yttrium indium sulfide (YIn2S3) (P-3m1) / PET-OMat-S (machine-learned potential) / Hill-averaged shear modulus G_H 18.67 GPa / modulus of elasticity (Hill average) 49.25 GPa / elastic stiffness constant C11 76.67 GPa / elastic stiffness constant C12 26.44 GPa / elastic stiffness constant C13 30.96 GPa / elastic stiffness constant C33 78.36 GPa
B3 BeS, (001) plane strained biaxially by +3%, remaining dimensions unchanged / r2SCAN / lowest ω_opt(Γ) (< 0 if imaginary) 507.4 cm^-1
intermetallic RuAl5 (P2/m) / r2SCAN / mass density 4.391 g/cm³ / avg. NN distance r_NN 2.647 Å / lattice parameter a 4.635 Å / b-axis length 2.932 Å / lattice parameter c 6.565 Å / lattice angle β of the conventional cell 90.55 degrees
YSc2InN4 (Pmm2), -2% biaxial strain in the (010) plane / r2SCAN / lattice parameter a 3.225 Å / b-axis length 4.727 Å / lattice parameter c 6.439 Å / mass density 5.915 g/cm³ / avg. NN distance r_NN 2.244 Å / minimum first-shell coordination distance d_min of Sc 2.206 Å
intermetallic CdRhPdZn (F-43m) / r2SCAN / lowest ω_opt(Γ) (< 0 if imaginary) 149.7 cm^-1
Ra2YMoO6 (Fm-3m), -0.75% biaxial strain in the (001) plane / r2SCAN+rVV10 / computed band gap 0.00 eV
Fe7Ga (I4/mmm), -1.5% biaxial strain in the (110) plane / MACE-MPA-0 (machine-learned potential) / lowest ω_opt(Γ) (< 0 if imaginary) 146.6 cm^-1
Hf2SiGe (Pmn2_1) / r2SCAN / volume per atom 17.5 Å3/atom